DFT results

Calculations on the reaction Si-N + HCl → Si-Cl + H-N of one molecule with one Si-N bond in a-Si₂N₂O (one reaction site picked for a low-lying product, bond length 1.87 Å, first shell of the attacked Si: 1 O and 3 N, of the leaving N: 3 Si at 89° and 153° to the bond) with r2SCAN+rVV10 (remark: this method missed its lab check on reaction energies; a learned potential made the glass) yield a reaction energy (from the free gas and the empty glass, negative if favourable) of -1.31 eV.